Simulation summary

| Crystal | Space group | System | Functional | Remark | Result |
|---|---|---|---|---|---|
| Pt6Ni5Si | #12 | point defect Fe_Ni (site 3 of 3), 1 in 15 | r²SCAN | - | spin polarisation near the Fermi level -55.73 %; largest atomic spin magnetic moment 3.401 μB |
| hexagonal gadolinium(III) hydride | #165 | point defect Li_i[0], 24-atom cell | PBEsol | doubtful | spin polarisation near the Fermi level -76.12 % |
| FeCu8 | I4/mmm | (100) surface, 7.6 Å film | EV93 | not the ground state; doubtful | spin polarisation near the Fermi level -40.38 % |
| LaNiO2 | #123 | point defect Hf_Ni, 1 in 8 | r²SCAN | - | spin polarisation near the Fermi level 1.92 %; largest atomic spin magnetic moment 1.074 μB |
| Ir3Co4 | #2 | (010) face, 10.4 Å film | HSE06 | doubtful: the cells may be in different spin or electronic states, so their differences needn't come from the stated change | spin polarisation near the Fermi level -22.36 %; largest atomic spin magnetic moment 2.392 μB |
| Ti3Pt2PdZn2Al | #38 | point defect Mn_Ti (site 1 of 2), 16.7% Mn | HSE06 | - | spin polarisation near the Fermi level 16.76 %; total spin moment m_s of the cell 1.501 μB; largest atomic spin magnetic moment 4.370 μB |
| Ba2Cu2CoO2S2 | #139 | - | r²SCAN | doubtful | spin polarisation near the Fermi level -68.72 % |
| tetramanganese nitride | #221 | point defect Bi_Mn (12-fold site), 3.12% Bi | PBEsol | doubtful: the cells may be in different spin or electronic states, so their differences needn't come from the stated change | spin polarisation near the Fermi level -26.49 %; total spin moment m_s of the cell 6.293 μB; largest atomic spin magnetic moment 3.034 μB |
| HfPtNi4 | #216 | point defect Co_Pt, 1 in 4 | PBEsol | - | spin polarisation near the Fermi level -14.91 %; total spin moment m_s of the cell 2.406 μB; largest atomic spin magnetic moment 1.649 μB |
| CoIn | #191 | (10-10) face, 10.4 Å film | r2SCAN+rVV10 | doubtful | spin polarisation near the Fermi level -26.09 % |
| La3CeCu2O8 | #38 | - | MS-B86bl | - | spin polarisation near the Fermi level 35.75 %; largest atomic spin magnetic moment 0.175 μB |
| FeCo3Pd2 | #156 | (11-20) face, 3.9 Å film | HSEsol | doubtful | spin polarisation near the Fermi level -19.58 % |
| Ba2Sr2TiCoO8 | #38 | - | SOGGA | - | spin polarisation near the Fermi level -67.90 %; largest atomic spin magnetic moment 0.675 μB |
| Co3Si | #194 | point defect Ag_Si, 1 in 6 | r²SCAN | - | spin polarisation near the Fermi level -63.53 %; total spin moment m_s of the cell 26.36 μB; largest atomic spin magnetic moment 1.754 μB |
| Ti2TaCo8Al | #25 | - | PBEsol | doubtful: two programs disagree under PBEsol | spin polarisation near the Fermi level -9.85 % |
| Fe3Co2Ni7 | C2 | (001) surface, 18.1 Å film | PBEsol | doubtful | spin polarisation near the Fermi level -57.25 % |